{"formula": "loss of one H atom from adsorbed CH2CCH to the Cu(111) surface, leaving CH2CC* and H*", "xc": "optB88-vdW//rev-vdW-DF2", "remark": "not checked against measurements", "reaction energy for separately adsorbed reactants and products [eV]": 0.39}
{"formula": "Au–Tl pair (neutral atoms, isolated)", "case": "lowest-energy state found, zero impact parameter, as a function of c.m. collision energy", "xc": "scalar-relativistic Hartree-Fock", "remark": "not checked against measurements; lacks spin-orbit coupling, which matters here", "distance of closest approach r_0 at E = 1 eV [Å]": 2.189, "distance of closest approach r_0 at E = 3 eV [Å]": 2.063, "distance of closest approach r_0 at E = 10 eV [Å]": 1.852, "distance of closest approach r_0 at E = 30 eV [Å]": 1.612, "distance of closest approach r_0 at E = 100 eV [Å]": 1.326}
{"formula": "interstitial O2 in amorphous In-Ga-O (In:Ga = 3:1)", "case": "at a site beside a void where it rests at charge 0 as a triplet O2 molecule, with O bonded to In at 2.57 Å, and O bonded to In at 2.47 Å", "xc": "r2SCAN meta-GGA", "remark": "a learned potential made the glass; not checked against measurements, and a related check on crystals missed; one site in one model", "effective correlation energy U [eV]": 0.08}
{"formula": "loss of one H atom from adsorbed CCHCH2O to the Co(0001) surface, leaving CCHCHO* and H*", "xc": "rev-vdW-DF2", "stretched C-H bond length in the TS geometry (bond breaking) [Å]": 1.52, "imaginary frequency of the transition state (magnitude, rigid slab) [cm^-1]": 965, "q_ads(TS), net Bader charge [e]": -1.15, "ZPE correction to E_a,fwd [eV]": -0.17}
{"formula": "gas-phase ion-pair formation e⁻ + SiI(OMe) → SiI⁺ + OCH3⁻ + e⁻", "xc": "PBE0-D3(BJ)//ωB97X-D3(BJ)", "remark": "not checked against measurements", "thermochemical threshold at 0 K [eV]": 10.38}
{"formula": "titanium trialuminide (TiAl3)", "sg": "#139", "case": "cobalt diffusion by exchange with a vacancy, replacing aluminum, with an aluminum-site vacancy as its partner", "xc": "optB86b-vdW on r²SCAN geometries", "remark": "not checked against measurements; activation energies built on it missed their lab check", "barrier to migration parallel to the (001) plane [eV]": 1.17, "E_m (3D), upper bound [eV]": 1.69, "peak energy of the highest impurity–vacancy exchange step, measured from the most strongly bound impurity–vacancy pair [eV]": 1.18}
{"formula": "zinc blende GaN with Mg on 16.7% of the cation sites and Ti on 16.7% of the cation sites", "case": "stress-free, one quasi-random Ga32Mg8Ti8N48 cell", "xc": "r²SCAN+rVV10", "effective coordination number of nitrogen": 3.9, "mean bond length at N sites [Å]": 1.958}
{"formula": "4H-silicon carbide", "case": "pair made of arsenic replacing silicon and oxygen at an interstitial site, 4H polytype, charge 0, spin 1/2, on the quasi-cubic site of Si, about C1 symmetry, nucleus: C with 4 Si at 1.88 to 1.90 Å, 3.52 Å from the atom with the most spin", "xc": "HSE06 hybrid DFT", "remark": "this charge is never the stable one; probably depends on the cell's size", "¹³C hyperfine tensor eigenvalue with the smallest absolute value [MHz]": 34.6, "middle principal component of the carbon-13 HFC tensor (ordered by magnitude) [MHz]": 35.0, "largest-magnitude principal value of the ¹³C hyperfine tensor [MHz]": 35.6, "core-polarization contribution to the ¹³C isotropic hyperfine coupling constant [MHz]": 0.92}
{"formula": "Co/Si-terminated (110) face of CoSi2 with one arsenic atom substituted at a top-layer cobalt site", "xc": "r²SCAN+rVV10 on rescaled rev-vdW-DF2 geometries", "remark": "the same calculation in rev-vdW-DF2 missed its lab check on pure metals", "E_sub (As from AsH3(g) − 3/2 H2(g), Co to FM bulk Co) [eV]": -0.66, "ΔE_seg (this site minus the equivalent site at 3.8 Å depth) [eV]": -2.29}
{"formula": "single S_Si defect 1.5 Å beneath the Si-terminated IrSi(011) surface", "case": "lattice constants ordered b < a < c, sulfur displaced from the site upon relaxation", "xc": "rev-vdW-DF2", "remark": "this method missed its lab check on pure metals", "E_f(S_Si) referenced to H2S(g) − H2(g) and solid Si [eV]": 1.31}
{"formula": "anatase titania", "sg": "#141", "case": "gallium replacing titanium", "xc": "DD-RSH-CAM", "remark": "this method missed its lab check", "ε(2+/3+) − E_v [eV]": 0.92, "E_c − ε(2+/3+) [eV]": 3.74}
{"formula": "deposition of molybdenum on Mo(110) by thermal ALD cycles of MoO2(CH3COCHCOCH3)2/O2", "case": "doses: 10 Pa for 2 s then 100 Pa for 10 s, with 5 s purges, acac: acetylacetonate", "xc": "a mean-field microkinetic model on RPBE//rev-vdW-DF2 (worse than guessing on published processes)", "remark": "this model missed its lab check; the model has no sink for the precursor's carbon, so any that stays limits growth; saturation is unsure, as dense layers rebuild the surface; no growth of Mo, with solid Mo4O11 favoured; that may be false, as this functional puts deposition too far uphill", "net growth per cycle (GPC) of Mo at 300 °C [atoms/nm²]": 0.00, "net growth per cycle (GPC) of Mo at 400 °C [atoms/nm²]": 0.00}
{"formula": "EtSH adsorbed on fluorinated monoclinic ZrO2(-111), with 18.0 F per nm²", "case": "coverage 0.75 per nm², intact", "xc": "r²SCAN+rVV10", "remark": "the surface is metastable, as it has a lower form; a bond of the surface opens", "length of the shortest adsorbate-to-surface S-Zr bond [Å]": 2.93}
{"formula": "amorphous In-Ga-O with In:Ga = 1:1", "case": "In atom (with a share of the trapped electrons; neighbours O at 2.07, 2.21, 2.31 and 2.58 Å; nearest metal Ga at 2.70 Å; 2.06 Å from the defect) at an O vacancy holding one H (charge -1; as H on metal; the missing O was bonded to 4 In; nearest metals In at 2.1 Å, In at 2.3 Å, In at 2.3 Å, In at 2.6 Å and Ga at 3.1 Å)", "xc": "LAK ΔSCF on r²SCAN geometries", "remark": "not checked against measurements; a learned potential made the glass; it may ionize in a larger cell; metals trap two of the electrons, and in HSE06 such forms are almost never as stable as charge +1; without the cell's charged background, about 0.2 eV higher per unit of positive charge", "In 3d XPS binding energy shift vs. the mean over In atoms in the defect-free film [eV]": -1.10}
{"formula": "the reaction Rh(acac)(cod)* → Rh(cod)* + acac* on Rh(111) precovered with 3.8 NH per nm²", "case": "1.57 nm² cell, acac: acetylacetonate, cod: 1,5-cyclooctadiene", "xc": "harmonic transition-state theory on rev-vdW-DF2", "remark": "this method missed its lab check on clean surfaces' barriers; any barrier to entering the layer is left out; DFT didn't follow the whole path; may be too fast, as any rise to the separated fragments isn't counted", "decadic logarithm of the reactive sticking coefficient at 300 °C in the absence of blocking by the layer": 0.0}
{"formula": "reaction Si(CH3)3(N(C(CH3)(NCH3))(CH3))* → Me-amd* + Si(CH3)3* on Ru(0001)", "case": "Me-amd: N,N'-dimethylacetamidinate", "xc": "harmonic transition-state theory on r²SCAN+rVV10//rev-vdW-DF2", "remark": "the same calculation in rev-vdW-DF2 missed its lab check on barriers", "log10 of the forward rate constant in s⁻¹ at 200 °C": 5.2, "log10 of the forward rate constant in s⁻¹ at 300 °C": 6.5, "log10 of the forward rate constant in s⁻¹ at 400 °C": 7.4, "log10 of the backward rate constant in site⁻¹ s⁻¹ at 300 °C and unit coverages": -4.5, "log10 of the reaction probability per incident gas molecule at 300 °C": 0.0}
{"formula": "Cl substituting for Ru at the Σ9 (221)[1-10] symmetric tilt grain boundary in CsCl-type RuAl", "case": "3.75 solute atoms per nm²", "xc": "r²SCAN + Landauer transport", "remark": "this method missed its lab check on pure metals' clean boundaries; the solute changed the boundary's structure; may not be converged", "excess specific resistance relative to the clean boundary [fΩ m²]": 1.02, "RA product [fΩ m²]": 1.87, "⟨R⟩, average electron reflection probability [%]": 72.0, "Landauer conductance divided by cross-sectional area [×10¹⁵ S/m²]": 0.3849}
{"formula": "a-InGaZnO4 (6.9 OH/nm²)", "case": "N atom (bonded to 2 C and Hf) of intact adsorbed Hf(NMe2)4, adsorption density 0.86 nm⁻²", "xc": "r²SCAN ΔSCF on r²SCAN+rVV10 geometries", "remark": "its lab check passed, but had no case like this; one small patch, and a learned potential made the glass; the surface is metastable, as it has a lower form", "N 1s XPS peak position on a binding-energy scale zeroed at the adsorbate-free surface's vacuum level and calibrated with one measured line [eV]": 402.33}
{"formula": "free-standing Hf0.5Zr0.5O2 slab (parent phase: antipolar orthorhombic Pbca, orientation: (100), cation layers: 6)", "case": "indexed using lattice parameters 10.0, 5.2 and 5.1 Å, alternating planes of hafnium and zirconium, uptake of 1 H2O per 27 Å² cell on each face", "xc": "LDA on r²SCAN+rVV10 geometries", "remark": "not checked against measurements; sensitive to the arrangement of H", "size of the vacuum-level shift from one face to the other [eV]": 0.00}
{"formula": "dissociation of MoCl2I into MoClI and Cl in the gas phase", "xc": "CCSD(T)//ωB97X-D3(BJ)", "remark": "not checked against measurements", "energy required to break the bond at T = 0 K [eV]": 3.89}
{"formula": "RuHCl(CO)3···AlH2Cl product complex formed by gas-phase ligand exchange between RuCl2(CO)3 and AlH3", "case": "S = 0", "xc": "r²SCAN-D4//ωB97X-D3(BJ)", "remark": "not checked against measurements", "enthalpy change from the free reactants at 298 K [kJ mol⁻¹]": -350.4}
{"formula": "monoclinic ZrO2 of space group P21/c with a cation-site Ge fraction of 6.25%, dopants filling adjacent cation planes in sequence normal to the polar phase's b axis", "case": "Zr30Ge2O64 supercell, zero stress", "xc": "r2SCAN meta-GGA", "remark": "not checked against measurements", "minimum pseudocubic lattice parameter [Å]": 5.142, "middle pseudocubic lattice parameter [Å]": 5.167, "max(a_pc, b_pc, c_pc) [Å]": 5.373}
{"formula": "ZrAu3", "sg": "Pmmn", "case": "r2SCAN structure, axes a < c < b", "xc": "r²SCAN with spin–orbit coupling + Boltzmann transport with a constant mean free path", "remark": "not checked against measurements", "three-axis average of the transverse orbital MR at a field-mean free path product of 100 T nm [%]": 1.9, "three-axis average of the transverse orbital MR at a field-mean free path product of 1000 T nm [%]": 46, "longitudinal orbital magnetoresistance Δρ/ρ at Bℓ = 100 T nm, averaged over three axes [%]": 0.79, "longitudinal orbital magnetoresistance Δρ/ρ at Bℓ = 1000 T nm, averaged over three axes [%]": 14}
{"formula": "C2H2(ads) on Pt(111)", "xc": "r²SCAN+rVV10//rev-vdW-DF2", "remark": "the same calculation in rev-vdW-DF2 missed its lab check on binding energies", "harmonic Gibbs free energy of adsorption at 10 Pa and 200 °C [eV]": -1.79, "harmonic Gibbs free energy of adsorption at 10 Pa and 300 °C [eV]": -1.53, "harmonic Gibbs free energy of adsorption at 10 Pa and 400 °C [eV]": -1.27}
{"formula": "one Al atom on a free-standing octahedral (1T) SnS2 monolayer missing one S atom from the upper face and a nearest S atom from the lower face", "xc": "HSE06+rVV10 on r²SCAN+rVV10 geometries", "remark": "not checked against measurements; a trap on the path costs more to leave", "E_b for penetration through the sheet, from the landing site [eV]": 1.47}
{"formula": "amorphous mixed oxide of indium, gallium and zinc in the atomic proportions 2:2:1", "case": "O atom (bonded to 1 In, 1 Ga and 1 Zn; 3.13 Å from the defect) at interstitial H (charge -1; as H on metal; nearest metals Ga at 1.6 Å, In at 2.5 Å, Zn at 3.3 Å, Zn at 3.3 Å and In at 3.3 Å)", "xc": "LAK on r²SCAN geometries", "remark": "such values missed their lab check; a learned potential made the glass; usually not the lowest form at this charge", "¹⁷O C_Q [MHz]": 4.41}
{"formula": "5-layer stack of BN in Ab Bc Cb Ba Ac stacking", "case": "stacking listed bottom to top, anions in uppercase", "xc": "DFT-LDA", "remark": "not checked against measurements", "mean electrostatic potential at the atomic positions in layer 2 referenced to that in layer 1 (bottom layer counted first) [mV]": 161.0, "mean electrostatic potential at the atomic positions in layer 3 referenced to that in layer 2 (bottom layer counted first) [mV]": 6.9, "mean electrostatic potential at the atomic positions in layer 4 referenced to that in layer 3 (bottom layer counted first) [mV]": 145.6, "mean electrostatic potential at the atomic positions in layer 5 referenced to that in layer 4 (bottom layer counted first) [mV]": 131.2}
{"formula": "F_S in free-standing monolayer Janus 2H-WSSe", "xc": "HSE06 hybrid DFT", "remark": "a charge is only barely stable; such values missed their lab check", "acceptor ionization energy (1-/0) [eV]": 2.22, "E_c − ε(1-/0) [eV]": 0.02, "(0/-1) charge transition level relative to the vacuum level [eV]": -3.60}
{"formula": "amorphous In-Zn-O with In:Zn = 5:1", "case": "Zn atom (bonded to 5 O at 1.98 to 2.17 Å), defect-free, melt-quenched sample 2", "xc": "HSE06 on r²SCAN geometries", "remark": "such values missed their lab check; a learned potential made the glass", "⁶⁷Zn quadrupolar coupling constant C_Q [MHz]": -10.2}
{"formula": "the aqueous equilibrium [FeF2(H2O)4] ⇌ [FeF2(OH)(H2O)]⁻ + 2 H2O + H⁺", "xc": "r²SCAN-D4/SMD//B3LYP-D4 with no outer waters and a literature proton hydration energy", "remark": "the same calculation in ωB97M-V/SMD missed its lab check; the method's mean absolute error on like measurements is 4.0 log units", "acid ionization constant (pK_a) at 25 °C": 14.6}
{"formula": "bare W(110) slab", "case": "trichloro(cyclopentadienyl)hafnium adsorbed on a full inhibitor layer of acetic acid (bound by AcOH → C2H3O2* + ½ H2; 7.4 per nm²), A = 1.48 nm² per cell", "xc": "optB88-vdW//r²SCAN+rVV10", "remark": "not checked against measurements", "non-dissociative adsorption energy (negative if bound) [eV]": -0.69}
{"formula": "Cl-for-Ni substitution at the coincidence-type interphase boundary between (110)-oriented NiAl and (0001)-oriented Ru", "case": "interfacial solute density of one atom per 0.93 nm², 8:15 surface cells in coincidence at 30°, ruthenium layer strained by -0.2% and -2.2%", "xc": "DFT (PBEsol)", "remark": "the same calculation in r2SCAN missed its lab check; an idealized interface, with no sites tried inside the Ru; the conductor would break within itself first", "free-surface minus interface segregation energy per solute atom (Rice-Wang, negative = embrittling), with the solute on the NiAl fracture surface [eV]": -2.66}